Computed values

At the DFT-r2SCAN level, LaPO₄ (space group I4₁/amd, No. 141) shows an electron effective mass in the lightest direction of 7.73 m_0, a largest principal value of the conduction-band effective mass tensor of 11.25 m_0, an electron DOS mass of 10.52 m_0, an energy separation to the next conduction band at the CBM of 0.16 eV, a smallest splitting between the lowest and next conduction bands near the conduction band minimum of 0.00 eV and an absolute CBM offset between spin channels of 0.00 eV.
At the r2SCAN+rVV10 level, RbSbTe₂ (space group R3̄m, No. 166) shows an electron effective mass in the lightest direction of 0.13 m_0, a largest principal value of the conduction-band effective mass tensor of 1.12 m_0, an electron DOS mass of 0.24 m_0, an energy separation to the next conduction band at the CBM of 0.83 eV, a smallest splitting between the lowest and next conduction bands near the conduction band minimum of 0.74 eV and a hole effective mass in the lightest direction of 0.65 m_0.
At the r2SCAN+rVV10 level, HgTlSi₅As₃ (space group R3m, No. 160) shows an electron effective mass in the lightest direction of 0.40 m_0, a largest principal value of the conduction-band effective mass tensor of 0.95 m_0, an electron DOS mass of 0.77 m_0, an energy separation to the next conduction band at the CBM of 0.00 eV, a smallest splitting between the lowest and next conduction bands near the conduction band minimum of 0.00 eV and an absolute CBM offset between spin channels of 0.00 eV.
At the r2SCAN+rVV10 level, Bi₄Th₃O₈S₄ (space group I4/mmm, No. 139) shows an electron effective mass in the lightest direction of 0.16 m_0, an electron DOS mass of 1.10 m_0, an energy separation to the next conduction band at the CBM of 0.13 eV, a smallest splitting between the lowest and next conduction bands near the conduction band minimum of 0.00 eV, a hole effective mass in the lightest direction of 0.13 m_0 and a hole density-of-states effective mass of 1.01 m_0.